formula	case	functional	remark	result
non-crystalline In–Ga–Zn oxide with [In]:[Ga]:[Zn] = 2:1:3	Zn atom (bonded to 5 O at 1.93 to 2.23 Å), sample 5, generated by quenching, no defect introduced	r²SCAN with semicore states	such values missed their lab check; a learned potential made the glass	nuclear quadrupole coupling constant C_Q of ⁶⁷Zn -24.8 MHz
amorphous ternary oxide containing gallium and zinc in a mole ratio of 1 to 1	Zn atom (bonded to 4 O; 3.57 Å from the defect) at interstitial H (charge -1; as a hydroxyl; nearest metals Zn at 2.2 Å, Zn at 2.3 Å, Ga at 2.4 Å, Ga at 2.5 Å and Zn at 2.6 Å)	HSE06 on r²SCAN geometries	such values missed their lab check; a learned potential made the glass; metals trap two of the electrons; includes a lasting rearrangement of the glass	nuclear quadrupole coupling constant C_Q of ⁶⁷Zn 41.4 MHz
amorphous ternary oxide containing indium and zinc in a mole ratio of 1 to 5	Zn atom (bonded to 4 O at 1.96 to 2.06 Å), sample 3, generated by quenching, no defect introduced	r²SCAN with semicore states	such values missed their lab check; a learned potential made the glass	nuclear quadrupole coupling constant C_Q of ⁶⁷Zn -12.0 MHz
amorphous ternary oxide containing indium and zinc in a mole ratio of 1 to 3	Zn atom (neighbours O at 1.89, 1.93, 1.96 and 2.06 Å; nearest metal Zn at 2.68 Å; 2.51 Å from the defect) at interstitial H (charge +1; as a hydroxyl; nearest metals Zn at 2.3 Å, Zn at 2.5 Å, Zn at 2.5 Å, Zn at 2.5 Å and In at 2.6 Å)	DFT-r2SCAN	such values missed their lab check; a learned potential made the glass	nuclear quadrupole coupling constant C_Q of ⁶⁷Zn 29.9 MHz; electric-field-gradient (EFG) asymmetry η 0.58
amorphous ternary oxide containing indium and zinc in a mole ratio of 2 to 1	Zn atom (bonded to 4 O; 2.97 Å from the defect) at interstitial H (charge -1; as H on metal; nearest metals Zn at 1.7 Å, In at 1.9 Å, Zn at 2.8 Å, Zn at 3.0 Å and Zn at 3.4 Å)	LAK on r²SCAN geometries	such values missed their lab check; a learned potential made the glass; usually not the lowest form at this charge; includes a lasting rearrangement of the glass	nuclear quadrupole coupling constant C_Q of ⁶⁷Zn 21.9 MHz
amorphous ternary oxide containing gallium and zinc in a mole ratio of 5 to 1	Zn atom (bonded to 5 O; 3.88 Å from the defect) at an O vacancy holding one H (charge -1; as H on metal; the missing O was bonded to 3 Ga; nearest metals Ga at 1.6 Å, Ga at 2.1 Å, Ga at 2.2 Å, Zn at 3.2 Å and Ga at 3.6 Å)	HSE06 on r²SCAN geometries	such values missed their lab check; a learned potential made the glass; metals trap two of the electrons	nuclear quadrupole coupling constant C_Q of ⁶⁷Zn -19.0 MHz
amorphous Ga-Zn oxide (Ga:Zn = 1:5)	Zn atom (bonded to 4 O; 3.50 Å from the defect) at interstitial H (charge +1; as a hydroxyl; nearest metals Zn at 2.3 Å, Zn at 2.5 Å, Zn at 2.5 Å, Zn at 2.6 Å and Zn at 2.7 Å)	HSE06 on r²SCAN geometries	such values missed their lab check; a learned potential made the glass	nuclear quadrupole coupling constant C_Q of ⁶⁷Zn -22.5 MHz
amorphous ternary oxide containing gallium and zinc in a mole ratio of 2 to 1	Zn atom (bonded to 4 O at 1.95 to 2.19 Å), sample 8, generated by quenching, no defect introduced	r²SCAN with semicore states	such values missed their lab check; a learned potential made the glass	nuclear quadrupole coupling constant C_Q of ⁶⁷Zn 27.4 MHz